Formula & System & Method & Remark & Binding energy (positive if bound) relative to interstitial H 4.3 Å into the β-Ga2O3 (Fermi level at the VBM of β-Ga2O3) [eV] & Binding energy (positive if bound) relative to interstitial H 4.3 Å into the β-Ga2O3 (Fermi level at mid-gap of β-Ga2O3) [eV] & Binding energy (positive if bound) relative to interstitial H 4.3 Å into the β-Ga2O3 (Fermi level at the CBM of β-Ga2O3) [eV] \\
\hline
W on Ga's site with added H near the interface of amorphous Al2O3 on β-Ga2O3(-201) & distance into β-Ga2O3 from interface 1: 2.3 Å & hybrid DFT (HSE06) & one site in one model; the passivant doesn't stay bonded at the defect; its depth differs with its charge; not checked against measurements & -0.02 & -0.02 & 0.20 \\